DFT results

Task: estimate the DFT-LDA result for Sr₂TiSnO₆ (P4/mmm) (strained +3.38% in shear between [001] and [100]) (remark: doubtful).
Answer: electron effective mass 1.58 m_0